Calculated properties

Q: What does LDA+U give for HfTiV2O8 (Pm) (remark: doubtful: it includes the strain energy of another functional's geometry)?
A: The E_mix (ref. TiVO4 and HfVO4, both Pmc21) is -1.096 meV atom⁻¹.